Simulation summary

[r²SCAN] NiPdPtCu [P4mm, no. 99]: electric field gradient Vzz at Ni = 4.26 ×10²¹ V/m², Ni quadrupolar asymmetry parameter ηQ = 0.00, absolute value of eQV_zz/h at the nickel nucleus = 16.7 MHz, frequency of the uppermost Ni NQR line = 8.34 MHz, electric field gradient Vzz at Pd = 2.03 ×10²¹ V/m², Pd quadrupolar asymmetry parameter ηQ = 0.00